Computed values

| crystal | case | theory | remark | result |
|---|---|---|---|---|
| benzaldehyde adsorbed on Ru(0001), with a quarter layer of O in hcp hollows (2×2) | molecular adsorbate, areal density 0.99 nm⁻² | r²SCAN+rVV10 | a bond of the surface opens | net charge of the adsorbed species by Bader partitioning -0.28 e; change in work function on adsorption (ΔΦ) -0.81 eV |
| H atom adsorbed on Mo(110) at a H precoverage of 11.4 nm⁻² | surface cell area 1.75 nm² | rev-vdW-DF2 | - | net charge of the adsorbed species by Bader analysis -0.43 e; ΔΦ_ads 0.00 eV; highest unscaled harmonic adsorbate frequency ω_max 1235 1/cm |
| CC(O)O adsorbed on Rh(211) | - | rev-vdW-DF2 | - | net charge of the adsorbed species by Bader analysis -0.86 e; ΔΦ (after minus before adsorption) at one adsorbate per 1.07 nm² 0.66 eV; highest unscaled harmonic adsorbate frequency ω_max 1691 1/cm |
| atomic H on the bare surface of amorphous HfO2 | coverage of 0.84 nm⁻² | r²SCAN+rVV10 | one small patch, and a learned potential made the glass | net charge of the adsorbed species by Bader partitioning 0.60 e; adsorption-induced change in vacuum level, ΔE_vac -0.31 eV; modulus of the adsorbate's Hirshfeld-projected spin magnetic moment 0.00 Bohr magnetons |
| IrO(hfac) on Ir(111) | hfac: hexafluoroacetylacetonate | rev-vdW-DF2 | - | net charge of the adsorbed species by Bader analysis -1.21 e; ΔΦ (after minus before adsorption) at one adsorbate per 1.61 nm² 0.02 eV; highest unscaled harmonic adsorbate frequency ω_max 3055 1/cm |
| tBuNHNH2 adsorbed on bare Cu(111) | molecular adsorbate, areal density 1.14 nm⁻² | r²SCAN+rVV10 | - | net charge of the adsorbed species by Bader partitioning 0.09 e; change in work function on adsorption (ΔΦ) -1.83 eV |
| CF4 adsorbed on α-cristobalite SiO2(101) with 4.9 single silanols per nm² | coverage 0.61 per nm², intact | r²SCAN+rVV10 | - | net charge of the adsorbed species by Bader partitioning -0.02 e; adsorption-induced change in vacuum level, ΔE_vac -0.01 eV |
| [AlMe2Cl]2 adsorbed on hydroxylated α-Al2O3(0001), with 15.3 bridging OH per nm² | molecular adsorbate, areal density 0.73 nm⁻² | r²SCAN+rVV10 | partly dissociated, with a bond stretched by over 18% | net charge of the adsorbed species by Bader partitioning 0.08 e; adsorption-induced change in vacuum level, ΔE_vac 2.55 eV |
| TiNCl2 adsorbate on the N/Ti-terminated TiN(100) facet | - | rev-vdW-DF2 | - | net charge of the adsorbed species by Bader analysis -0.79 e; ΔΦ (after minus before adsorption) at one adsorbate per 1.07 nm² 1.00 eV; highest unscaled harmonic adsorbate frequency ω_max 841 1/cm |